Simulation summary

* LaZnGeH (P3m1): r²SCAN+rVV10 computed electronic band gap 0.49 eV